Calculated properties

1. Ga4SSe2Te in #156, neutral point defect Ga(i), 32-atom cell, chemical potentials of the pure elements: PBEsol+D3(BJ) (remark: doubtful: it includes the strain energy of another functional's geometry) E_form 0.91 eV
2. Pb3Sn2S3Se2 in Cm, neutral Pb vacancy (site 2 of 3), 30-atom cell, from the pure elements: PET-OMat-S (machine-learned potential) E_form 1.23 eV
3. CuAu-ordered Ga0.5Al0.5N in #115, neutral point defect H(i), 32-atom cell, chemical potentials of the pure elements: AM05 (remark: doubtful: it includes the strain energy of another functional's geometry) E_form 3.11 eV
4. ordered In0.5Al1.5O3 in #146, neutral point defect V(In), 40-atom cell, chemical potentials of the pure elements: PET-OMat-S (machine-learned potential) E_form 7.18 eV
5. VTaNbC3 (vanadium tantalum niobium carbide) in #2, neutral point defect Vac(Ta), 24-atom cell, chemical potentials of the pure elements: PBEsol E_form 5.11 eV
6. CHfNZr in #160, neutral point defect V(Zr), 28-atom cell, chemical potentials of the pure elements: PET-OMat-S (machine-learned potential) E_form 4.99 eV
7. PPdTe in #8, neutral point defect H(i), 24-atom cell, chemical potentials of the pure elements: PBEsol (remark: doubtful: it includes the strain energy of another functional's geometry) E_form 0.30 eV
8. half-Heusler BiGdPt, neutral point defect Bi(i), 24-atom cell, chemical potentials of the pure elements: r2SCAN (remark: doubtful) E_form 4.09 eV